crystal; case; method; final length of the Al-O bond formed in the reaction [angstrom]
SiO₂(101) (α-cristobalite, 4.9 single silanols/nm²); "reaction O-H* + O-AlMe2* → (O)2AlMe* + CH4 (later ligand exchange; following O-H* + AlMe3 → O-AlMe2* + CH4; the grafted Al is bonded to one O and one OH of the surface), 1.63 nm² cell"; r2SCAN+rVV10; 1.71